AlZr3N4 (Pm-3m)
functional: r²SCAN
net moment: 0.00 μB/atom

Ag₃K₂RbAs₂ (R3̄m, No. 166)
functional: r²SCAN+rVV10
bulk modulus: 29 GPa

SnCa₃Te₄ (R3̄m, No. 166)
functional: r²SCAN+rVV10
electron mass in the lightest direction: 0.39 mₑ
electron mass in the heaviest direction: 0.75 mₑ
electrons' distance to the next band at their edge: 0.64 eV
electrons' least distance to the next band, among the states near their edge: 0.54 eV
distance from the electrons' edge to the other spin's: 0.00 eV
hole mass in the lightest direction: 0.37 mₑ

ZrGe (Pm3̄m, No. 221)
functional: r²SCAN, from the Fermi surface
mean plasma frequency: 5.49 eV

Rb2AgCrCl6 (P-3m1)
functional: r²SCAN
largest atomic moment: 2.72 μB
magnetisation: 0.00 T
lead of parallel spins over the best other order: -1 meV per magnetic atom

Mg₂RaSb₂ (P3̄m1, No. 164)
functional: optB86b-vdW
net moment: 0.00 μB/atom

AlInN₂ (Pmc2₁, No. 26)
functional: r²SCAN
electronic permittivity by r2SCAN: 5.48

ZnP₂ (P6₃/mmc, No. 194)
functional: optB86b-vdW
net moment: 0.00 μB/atom

MnMgBi₂O₆ (C2/c, No. 15)
functional: r²SCAN+U
energy of formation: -1.87 eV/atom

TbAgPd6O8 (Pm-3)
functional: r²SCAN
volume: 12.1 Å³/atom

Bi₄SeS₂ (R3̄m, No. 166), gap: HSE06, wavelength: 193, period: 100, width: 30, height: 150
functional: Meep, on r²SCAN
wire-grid extinction ratio at 193 nm: 4.9 dB
wire-grid transmittance at 193 nm: 20 %

Al₃ZnMg₂ (P6₃/mmc, No. 194)
functional: r²SCAN
bulk modulus: 69 GPa